Q: What does PBEsol on r2SCAN+rVV10 geometries give for the Sr4Ti3O10 member of the Ruddlesden-Popper homologous series ((001) film clamped to the lattice of LaNiO3, space group Cmce, the ideal Ruddlesden-Popper cell's axes a ≤ b) (remark: not checked against measurements; the Ruddlesden-Popper cell can't hold tilts that may lower it)?
A: The mean Born effective charge of Sr along a is 2.46 e, the mean Born effective charge of Sr along b is 2.46 e, the mean Born effective charge of Sr along c is 2.67 e, the mean Born effective charge of Ti along a is 7.33 e, the mean Born effective charge of Ti along b is 7.33 e and the mean Born effective charge of Ti along c is 5.88 e.